Computed values

formula; space group; theory; CBM effective mass [m_e]
Bi2TeSeS; C2/m; DFT (r2SCAN); 0.14